Simulation summary

When C at a vacancy of Cu near Cu on Al's site in Al3 Cu2 (P-3m1, no. 164) (single substitution at one Al site, Wyckoff 2d) is calculated with r2SCAN meta-GGA (remark: not checked against measurements; a lower pair with a displaced host atom isn't counted; may depend on the cell's size), the relative formation energy of C (most stable site = 0) under extreme Cu-rich conditions, at which a native defect forms at no energy cost is 0.00 eV, the relative formation energy of C (most stable site = 0) under extreme Al-rich conditions, at which a native defect forms at no energy cost is 0.79 eV and the defect formation energy relative to the lowest-energy C site, with chemical potentials halfway between their extremes is 0.39 eV.

We ran RPBE on a pair made of a C interstitial and a Ru vacancy defect in Ru2 Si1 (Pnma, no. 62) (vacancy at the Ru 4c site, NN shell Si at 2.45 Å) (remark: not checked against measurements) and found that its relative formation energy of C (most stable site = 0) under extreme Ru-rich conditions, at which a native defect forms at no energy cost is 1.29 eV, its relative formation energy of C (most stable site = 0) under extreme Si-rich conditions, at which a native defect forms at no energy cost is 0.64 eV and its defect formation energy relative to the lowest-energy C site, with chemical potentials halfway between their extremes is 0.97 eV.